Computed values

gas-phase dissociation MoCpH → MoH + Cp | ωB97M-V//ωB97X-D3(BJ) (remark: not checked against measurements; a ground state's spin is unsure) | bond dissociation energy at 0 K: 3.13 eV
gas-phase dissociation Ni(NMe2) → Ni + NMe2 | ωB97M-V//ωB97X-D3(BJ) (remark: not checked against measurements; the double hybrid and the other functionals disagree) | bond dissociation energy at 0 K: 2.24 eV
gas-phase dissociation HfCl4(thf) → HfCl3(thf) + Cl, thf: tetrahydrofuran | ωB97M-V//ωB97X-D3(BJ) (remark: not checked against measurements) | bond dissociation energy at 0 K: 5.18 eV
unimolecular decomposition of ScFCl2(g) to ScFCl(g) and Cl(g) | B2GP-PLYP-D3(BJ)//ωB97X-D3(BJ) (remark: not checked against measurements) | bond dissociation energy at 0 K: 5.24 eV